{"formula": "Al(CH3) adsorbed on Al-terminated Al3Ti(110) precovered with 5.7 Al(CH3) per nm²", "case": "periodic surface cell of 1.4 square nanometres", "xc": "optB88-vdW//rev-vdW-DF2", "remark": "the same calculation in rev-vdW-DF2 missed its lab check on clean surfaces; the layer has a lower arrangement that the search missed; the search may have missed a lower arrangement of the layer", "formation energy (against Al(s), CH4(g) and H2(g)) [eV]": 0.14, "change in adsorption energy from the clean surface (positive if weaker) [eV]": 0.19}
{"formula": "the reaction Rh(EtCp)(cod)* → Rh(cyclo[C(CHCH3)CHCHCHCH])(cod)* + H* on Rh(211) precovered with 7.9 NH per nm²", "case": "1.78 nm² cell, cod: 1,5-cyclooctadiene", "xc": "optB88-vdW//rev-vdW-DF2", "remark": "the same calculation in rev-vdW-DF2 missed its lab check on clean surfaces' barriers; it binds differently on the clean surface", "energy of the transition state less that on the clean surface, both relative to the gas [eV]": 2.26}
{"formula": "isolated Co adatom on one Cu layer pseudomorphic with Pt(111)", "xc": "RPBE", "remark": "the same calculation in r2SCAN+rVV10 missed its lab check on metal adatoms; it's partly embedded in the top layer; the added element's arrangement is assumed", "adsorption energy from the free atom (negative if bound) [eV]": -2.541}
{"formula": "Ge(111) with a monolayer of H (one on each outermost Ge atom)", "case": "etch step (*Ge)SiBr3 + HF(g) → *GeH + SiBr3F(g) (HF breaking the last Si-Ge back bond), lateral cell size: 1.25 nm²", "xc": "r2SCAN+rVV10", "remark": "its k-points omit Γ, so the gap may be too wide", "highest occupied level of the slab (before the step, relative to vacuum) [eV]": -4.95, "lowest unoccupied level of the slab (before the step, relative to vacuum) [eV]": -3.46, "highest occupied level of the slab (after the step, with any gaseous product gone, relative to vacuum) [eV]": -4.69}